Formula, Space group, Method, Rigidity modulus [GPa], Young's modulus E [GPa]
ZnBe2SeS2, Cmc21, r²SCAN+rVV10, 51, 128
Zn2NaKH2Te2, "P2_1/m, No. 11", r²SCAN+rVV10, 10.6, 25.9
InLiP2Se6, "P-31c, No. 163", r²SCAN+rVV10, 17, 43
ZrRbAsSe, "R3m, No. 160", r2SCAN, 30, 74
Be4PoSe3, "Pm, No. 6", r²SCAN+rVV10, 49, 121
kappa-AlCo3C, "Pm-3m, No. 221", r2SCAN, 122, 310
gallium telluride (Ga7Te10), "R32, No. 155", r²SCAN+rVV10, 18, 43
GeS, "Pmc2_1, No. 26", r2SCAN, 14, 33
tungsten boride (W2B3), "Cmcm, No. 63", r2SCAN, 168, 434
zinc nickel aluminum fluoride (Zn2NiAl2F14), "P-3, No. 147", r²SCAN+rVV10, 18, 43
Rb2Pb2Ti2O7, P-3m1, r2SCAN, 19, 49
Pd4Te, P-421c, LDA, 30, 86